At the r2SCAN level, Ta3Mo3Co7 in R3m, rhombohedral shows a density of states within about 0.4 eV of the Fermi level of 1.041 states/eV per atom.

According to LDA, CoNi3Si8 in C2/m, monoclinic ([010] axis strained by +2%, remaining dimensions unchanged) has a density of states within about 0.4 eV of the Fermi level of 0.207 states/eV per atom, an energy relative to the unstrained cell of 4.226 meV/atom and a uniaxial stress, positive in tension of 5.324 GPa.

At the PW91 level, hexagonal Mg2Ni (-1% uniaxial strain parallel to [0001]) shows a density of states within about 0.4 eV of the Fermi level of 0.459 states/eV per atom.

According to PBEsol, LiAg2Sn in Pm-3m, cubic (remark: doubtful) has a density of states within about 0.4 eV of the Fermi level of 0.214 states/eV per atom and an energy relative to the Fm-3m order of 65.51 meV/atom.

According to PBE, ZrNi6Ge3Si3 in P-6m2 has a density of states within about 0.4 eV of the Fermi level of 0.581 states/eV per atom.

According to PW91, RuCuAl4 in P4/nmm, tetragonal (-1% biaxial strain parallel to (001)) has a density of states within about 0.4 eV of the Fermi level of 0.428 states/eV per atom, an energy relative to the unstrained cell of 1.767 meV/atom and a mean in-plane stress, positive in tension of -1.420 GPa.

According to rev-vdW-DF2, Ge2Si5C5 in P3m1, trigonal has a density of states within about 0.4 eV of the Fermi level of 0.193 states/eV per atom.

At the PBEsol level, W10GeSi5 in Fmm2, orthorhombic ([010] axis strained by +3.6%, remaining dimensions unchanged) shows a density of states within about 0.4 eV of the Fermi level of 0.579 states/eV per atom, an energy relative to the unstrained cell of 25.92 meV/atom and a uniaxial stress, positive in tension of 15.44 GPa.